First-principles data

the gas-phase dissociative electron attachment e⁻ + CH2SiMe3 → CH3Si(CH2)CH3 + CH3⁻, parent molecule: trimethylsilylmethyl radical by r²SCAN-D4//ωB97X-D3(BJ) (remark: not checked against measurements) → 0 K thermochemical threshold energy 2.41 eV